Simulation summary

Q: What does MS1 give for GaRuMg (110) (I4mm, #107) (13.5-Å-thick slab) (remark: doubtful: it includes the strain energy of another functional's geometry)?
A: The surface energy is 1.62 J/m².

Q: What does SevenNet-l3i5+D3(BJ) (machine-learned potential) give for the (010) surface of Ag2HgSnS3Te (Cm) (8.2 Å film)?
A: The surface energy is 0.40 J/m².

Task: estimate the HSE06 result for the (10-10) surface of Co5Al (P-62m) (7.4 Å film) (remark: doubtful: it includes the strain energy of another functional's geometry).
Answer: surface energy 1.49 J/m²

Q: What does HSEsol give for the (110) surface of MgZrPd2 (P4/mmm) (9.1 Å film) (remark: doubtful: it includes the strain energy of another functional's geometry)?
A: The surface energy is 1.36 J/m².

Task: estimate the PET-MAD-S 1.6 (machine-learned potential) result for ZnCaAs (010) (C2/m, #12) (12.6-Å-thick slab).
Answer: surface energy 0.67 J/m²

Task: estimate the r2SCAN result for the (010) surface of NaMn3O6 (C2/m) (8.4 Å film).
Answer: surface energy 0.96 J/m²

Q: What does PBEsol give for CaHOAt (010) (C2/m, #12) (10.4-Å-thick slab)?
A: The surface energy is 0.34 J/m².

Q: What does r2SCAN give for CuSrGe (11-20) (P-6m2, #187) (12.5-Å-thick slab)?
A: The surface energy is 0.99 J/m².

Task: estimate the PBEsol+U result for the (10-10) surface of 2H-CuAlO2 (P63/mmc) (12.3 Å film) (remark: doubtful: it includes the strain energy of another functional's geometry).
Answer: surface energy 1.29 J/m²

Task: estimate the r2SCAN result for BiZrHf (110) (I4mm, #107) (13.2-Å-thick slab).
Answer: surface energy 1.25 J/m²

Q: What does r2SCAN give for TaZrScO<sub>6</sub> (100) (P4<sub>2</sub>nm, #102) (9.6-Å-thick slab)?
A: The surface energy is 1.28 J/m².

Task: estimate the HSE06 result for the (001) surface of CaPd4P2 (P42/mnm) (9.2 Å film) (remark: doubtful: it includes the strain energy of another functional's geometry).
Answer: surface energy 1.24 J/m²